Simulation summary

At the r2SCAN level, Br substituting for F in a sheet of CuF3 (1 in 24) (remark: doubtful) shows a conduction band minimum below the vacuum level of 8.4 eV.

According to GAM, the (001) face of ordered Ga$_{0.5}$Al$_{0.5}$P (P2$_{1}$/m) (thickness t = 12.9 Å) has a conduction band minimum below the vacuum level of 3.6 eV.

At the rev-vdW-DF2 level, the (100) surface of Rb4KF5 (I4/m) (8.8 Å film) shows a conduction band minimum below the vacuum level of 1.3 eV.

At the HSE06 level, the (100) surface of SrTe3 (P-421m) (15.5 Å film) shows a conduction band minimum below the vacuum level of 4.0 eV.

According to r²SCAN+D3(BJ)-ATM, an atomically thin sheet of MoSSe has a conduction band minimum below the vacuum level of 4.2 eV.

According to WC, the (100) face of ordered PbS$_{0.5}$Se$_{0.5}$ (Pmn2$_{1}$) (thickness t = 8.6 Å) has a conduction band minimum below the vacuum level of 3.4 eV.

According to HSE06, the (110) face of PdCrO$_{4}$ (I4$_{1}$md) (thickness t = 8.9 Å) (remark: doubtful) has a conduction band minimum below the vacuum level of 6.6 eV.

According to r2SCAN, the (100) face of Rb$_{2}$VCl$_{3}$F (Immm) (thickness t = 8.4 Å) (remark: not the ground state) has a conduction band minimum below the vacuum level of 1.5 eV.

According to HSE06, the (010) face of AgInTiS$_{3}$ (Cmcm) (thickness t = 22.7 Å) has a conduction band minimum below the vacuum level of 4.1 eV.

At the PBEsol level, the (001) surface of RaAg2SiSe4 (I222) (4.2 Å film) shows a conduction band minimum below the vacuum level of 3.3 eV.

According to HSE06, the (001) face of NaCdAs (Pnma) (thickness t = 8.0 Å) has a conduction band minimum below the vacuum level of 2.7 eV.

At the HSE06 level, an atomically thin sheet of CrPO$_{5}$ shows a conduction band minimum below the vacuum level of 5.2 eV.

According to SCAN+rVV10, the (001) surface of Pb5S4Se (I4/m) (11.9 Å film) has a conduction band minimum below the vacuum level of 3.1 eV.

According to PBEsol, the (100) face of ordered Mg$_{0.4}$Zn$_{0.6}$S$_{0.8}$Se$_{0.2}$ (Imm2) (thickness t = 7.8 Å) has a conduction band minimum below the vacuum level of 3.6 eV.

According to LDA, the (11-20) surface of Tl2GeF6 (P-3m1) (8.7 Å film) has a conduction band minimum below the vacuum level of 3.3 eV.

At the HSE06 level, the (11$\bar{2}$0) face of ordered Ba$_{0.5}$Sr$_{0.5}$Cl$_{2}$ (R$\bar{3}$m) (thickness t = 5.0 Å) shows a conduction band minimum below the vacuum level of 1.4 eV.

At the PBEsol level, the (11-20) surface of Cd4ZnO5 (R3m) (5.2 Å film) shows a conduction band minimum below the vacuum level of 4.7 eV.

According to r2SCAN, the (110) face of NbCoGe (F$\bar{4}$3m) (thickness t = 14.0 Å) has a conduction band minimum below the vacuum level of 4.2 eV.

According to SOGGA, the (100) face of ZnInNO (Pca2$_{1}$) (thickness t = 11.7 Å) has a conduction band minimum below the vacuum level of 4.9 eV.

At the r²SCAN+D3(BJ)-ATM level, the (001) face of VSiO$_{3}$ (C2/c) (thickness t = 5.0 Å) (remark: not the ground state) shows a conduction band minimum below the vacuum level of 4.0 eV.

According to r2SCAN, an atomically thin sheet of Tl$_{2}$HfSe$_{3}$ (P2$_{1}$/m) (1 ML) has a conduction band minimum below the vacuum level of 3.1 eV.

At the HSE06@PBE level, the (11$\bar{2}$0) face of ordered Hg$_{0.5}$Mg$_{0.5}$Te (R3m) (thickness t = 4.6 Å) shows a conduction band minimum below the vacuum level of 3.3 eV.

In experiments on CeO2 (Fm-3m), the electron affinity is 4 eV (from conduction band minimum versus vacuum). According to r²SCAN-L, the (111) face of ceria (CeO$_{2}$) (Fm$\bar{3}$m) (thickness t = 9.3 Å) has a conduction band minimum below the vacuum level of 4.3 eV.

At the HSEsol level, the (100) surface of MgTe (P42/mnm) (11.6 Å film) shows a conduction band minimum below the vacuum level of 3.4 eV.

At the r²SCAN+D3(BJ)-ATM level, the (001) face of LiPoO$_{2}$Br (P2$_{1}$/m) (thickness t = 7.2 Å) shows a conduction band minimum below the vacuum level of 4.0 eV.

At the PBEsol level, the (100) face of ordered In$_{0.2}$Ga$_{0.8}$As$_{0.4}$Sb$_{0.6}$ (I$\bar{4}$m2) (thickness t = 4.3 Å) shows a conduction band minimum below the vacuum level of 4.1 eV.

According to r²SCAN+D3(BJ), an atomically thin sheet of GeSbTe$_{3}$ (R$\bar{3}$) (1 ML) has a conduction band minimum below the vacuum level of 4.1 eV.

According to HSE06, the (100) surface of V2AgO6 (P-1) (10.4 Å film) (remark: doubtful) has a conduction band minimum below the vacuum level of 6.2 eV.

According to r2SCAN, the (10-11) surface of CaZn2Sb2 (P-3m1) (6.8 Å film) has a conduction band minimum below the vacuum level of 3.5 eV.

At the PBEsol level, the (100) face of ordered SrS$_{0.8}$Se$_{0.2}$ (C2/m) (thickness t = 18.4 Å) shows a conduction band minimum below the vacuum level of 2.5 eV.

According to r2SCAN, a neutral missing Sn atom in a sheet of SnTiO$_{3}$ (supercell size: 30 atoms) (remark: doubtful) has a conduction band minimum below the vacuum level of 3.5 eV.

According to HSE06, a neutral missing Ga atom (next to 1 Ga, 2 S and 1 Se) in a sheet of ordered GaSe$_{0.5}$S$_{0.5}$ (supercell size: 32 atoms) (remark: doubtful) has a conduction band minimum below the vacuum level of 5.9 eV.